First-principles data

| formula | space group | functional | result |
|---|---|---|---|
| Ba2Au2Al | C2/m | r2SCAN | aluminum electric field gradient (Vzz) 1.14 ×10²¹ V/m²; Al quadrupolar asymmetry parameter ηQ 0.21; Al NQCC (absolute value) 4.05 MHz; highest pure quadrupole resonance frequency of aluminum 1.20 MHz |
| ScRu4Ga3 intermetallic | No. 47 | r2SCAN | scandium electric field gradient (Vzz) 0.69 ×10²¹ V/m²; Sc quadrupolar asymmetry parameter ηQ 0.26; Sc NQCC (absolute value) 3.69 MHz; highest pure quadrupole resonance frequency of scandium 0.786 MHz |
| ordered Sn0.25Ge0.75Te | No. 31 | r2SCAN+rVV10 | tin electric field gradient (Vzz) -2.36 ×10²¹ V/m²; Sn quadrupolar asymmetry parameter ηQ 0.84 |
| UKSe2Cl | No. 11 | r2SCAN+rVV10 | potassium electric field gradient (Vzz) -0.75 ×10²¹ V/m²; K quadrupolar asymmetry parameter ηQ 0.48; K NQCC (absolute value) 1.10 MHz; highest pure quadrupole resonance frequency of potassium 0.571 MHz; chlorine electric field gradient (Vzz) 3.74 ×10²¹ V/m²; Cl quadrupolar asymmetry parameter ηQ 0.16 |
| H6O2UF6 | No. 12 | r2SCAN+rVV10 | oxygen electric field gradient (Vzz) -13.3 ×10²¹ V/m²; O quadrupolar asymmetry parameter ηQ 0.01; O NQCC (absolute value) 8.22 MHz; highest pure quadrupole resonance frequency of oxygen 2.46 MHz |
| C14H8ClCuN5O4 | Cc | r2SCAN+rVV10 | copper electric field gradient (Vzz) -9.13 ×10²¹ V/m²; Cu quadrupolar asymmetry parameter ηQ 0.05; Cu NQCC (absolute value) 48.6 MHz; highest pure quadrupole resonance frequency of copper 24.3 MHz; chlorine electric field gradient (Vzz) -0.44 ×10²¹ V/m²; Cl quadrupolar asymmetry parameter ηQ 0.98 |
| zinc protactinium molybdenum oxide ZnPaMo2O8 | No. 82 | r2SCAN+U | zinc electric field gradient (Vzz) 0.60 ×10²¹ V/m²; Zn quadrupolar asymmetry parameter ηQ 0.00; Zn NQCC (absolute value) 1.76 MHz; highest pure quadrupole resonance frequency of zinc 0.527 MHz |
| Sc2Co2Sn intermetallic | No. 15 | r2SCAN | scandium electric field gradient (Vzz) 2.05 ×10²¹ V/m²; Sc quadrupolar asymmetry parameter ηQ 0.81; Sc NQCC (absolute value) 10.9 MHz; highest pure quadrupole resonance frequency of scandium 2.17 MHz; cobalt electric field gradient (Vzz) 2.55 ×10²¹ V/m²; Co quadrupolar asymmetry parameter ηQ 0.89 |
| thallium plutonium vanadium chloride TlPuVCl6 | No. 163 | r2SCAN+U | thallium electric field gradient (Vzz) -3.89 ×10²¹ V/m²; Tl quadrupolar asymmetry parameter ηQ 0.20; vanadium electric field gradient (Vzz) -0.169 ×10²¹ V/m²; V quadrupolar asymmetry parameter ηQ 0.68; V NQCC (absolute value) 0.213 MHz; highest pure quadrupole resonance frequency of vanadium 0.043 MHz |
| Ba4Rh3Cu intermetallic | No. 25 | r2SCAN | copper electric field gradient (Vzz) -4.75 ×10²¹ V/m²; Cu quadrupolar asymmetry parameter ηQ 0.26; Cu NQCC (absolute value) 25.2 MHz; highest pure quadrupole resonance frequency of copper 12.8 MHz |
| strontium beryllium manganese fluoride SrBe2MnF8 | No. 12 | r2SCAN+U | strontium electric field gradient (Vzz) -9.07 ×10²¹ V/m²; Sr quadrupolar asymmetry parameter ηQ 0.25; Sr NQCC (absolute value) 66.9 MHz; highest pure quadrupole resonance frequency of strontium 11.1 MHz; beryllium electric field gradient (Vzz) -0.153 ×10²¹ V/m²; Be quadrupolar asymmetry parameter ηQ 0.18 |
| Ca2Zn3Al6 | P-62m | r2SCAN | calcium electric field gradient (Vzz) -0.45 ×10²¹ V/m²; Ca quadrupolar asymmetry parameter ηQ 0.00; Ca NQCC (absolute value) 0.442 MHz; highest pure quadrupole resonance frequency of calcium 0.095 MHz; zinc electric field gradient (Vzz) 2.51 ×10²¹ V/m²; Zn quadrupolar asymmetry parameter ηQ 0.56 |